When Cu2SnPS4F (space group P2_1, No. 4) is calculated with r²SCAN+rVV10, the average volume per atom is 20 Å³ per atom.
When YPd3Bi3 (space group P3m1) is calculated with r²SCAN+rVV10, the ΔHf is -0.6 eV/atom.
We ran DFT-r2SCAN on ZrFeSn2 intermetallic (space group Pmma, No. 51) (remark: the magnetic order is undecided) and found that its net magnetization is 0.7 Bohr magnetons per atom.
We ran DFT-PBEsol on the (122) face of manganese iron boride (MnFe2B) (space group Pnma, No. 62) and found that its electron work function is 4.7 eV.
When iron nickel aluminum arsenide (FeNi2Al3As2) (space group Pc, No. 7) is calculated with DFT-r2SCAN, the theoretical band gap is 0.0 eV.
When copper nickel oxide (Cu2Ni5O8) (space group P4/mnc, No. 128) is calculated with r²SCAN+U, the average volume per atom is 10 Å³ per atom.
We ran DFT-r2SCAN on YV5Co3 intermetallic (space group Pmma, No. 51) (remark: the magnetic order is undecided) and found that its site magnetic moment (max.) is 1.49 μB, its spontaneous magnetization is 0.20 T and its absolute spin polarisation at the Fermi level is 33 %.
We ran DFT-r2SCAN on potassium tantalum tungsten telluride (KTa36W4Te10) (space group I4/m, No. 87) (spin-paired calculation) and found that its modulus of elasticity in shear is 25.3 GPa and its elastic modulus is 63.2 GPa.
When ruthenium tungsten oxide (Ru2WO6) (space group P4_2/mnm, No. 136) is calculated with DFT-HSE06, the theoretical band gap is 1.0 eV.
We ran r²SCAN+rVV10 on AgCuPO4 (space group P2_1/c, No. 14) and found that its density is 5.54 g/cm3 and its energy of cohesion is 4.71 eV/atom.
When LiBrF4 (space group P4/nmm) is calculated with a learned potential, on a structure that the potential relaxed and DFT didn't, the volume after relaxation with a machine-learning interatomic potential instead of DFT is 15.49 Å³ per atom, the E_f (MLIP energy and geometry, not DFT-relaxed) is -1.567 eV/atom and the ML-potential decomposition energy (negative if stable, structure relaxed by the potential and not by DFT) is 54 meV atom⁻¹.
When gold indium tin silicide (Au2InSn2Si3) (space group R-3m, No. 166) is calculated with DFT-r2SCAN, the average volume per atom is 23 Å³ per atom.
We ran DFT-r2SCAN on gadolinium scandium oxide (GdSc3O6) (space group Pc, No. 7) and found that its density is 5.30 g/cm3, its energy relative to competing phases is 37 meV atom⁻¹ and its energy of cohesion is 7.11 eV/atom.
We ran DFT-r2SCAN on thorium beryllium silicide (Th2BeSi) (space group R3m, No. 160) (remark: the magnetic order is undecided) and found that its net magnetization is 0.0 Bohr magnetons per atom.
When AlWO2Cl4 (space group C2/m, No. 12) is calculated with r²SCAN+U+rVV10, the theoretical smallest direct gap is 3.60 eV.
We ran DFT-r2SCAN on titanium chromium carbide (TiCrC2) (space group P6_3/mmc, No. 194) (spin-paired calculation) and found that its average volume per atom is 9 Å³ per atom.